We ran r2SCAN on a H interstitial next to W incorporated on the In sublattice in IGZO (#10) (ordered cation arrangement, at the In site with 6 O nearest neighbours, mean distance 2.19 Å, net magnetization 1 μB in charge state +3 and 2 μB in charge state +2) (remark: the pair isn't bound at some charges; such values missed their lab check) and found that its Franck–Condon relaxation energy in charge state +3 after a vertical transition from charge state +2 is 0.81 eV, its HR factor, q = +3, starting at the q = +2 geometry is 18, its effective phonon energy at charge +3, +3/+2 configuration coordinate is 38 meV, its effective phonon energy at charge +2, +3/+2 configuration coordinate is 35 meV and its PL band width W(0 K) for hole capture by the +2 state is 0.46 eV.